diamond cubic Si (space group Fd-3m), Zn on Si's site next to Zn on Si's site, charge 0, spin 1, about D3d symmetry, nucleus: Si with 4 Si at 2.35 to 2.36 Å, 3.8 Å from the atom with the most spin, mean of 12 alike; PBEsol on HSE06 geometries (remark: the ground state is unsure; probably depends on the cell's size; the isotropic part lacks core polarization); isotropic ²⁹Si hyperfine coupling a: -2.11 MHz; axial ²⁹Si hyperfine coupling b (A∥ = a + 2b): -1.24 MHz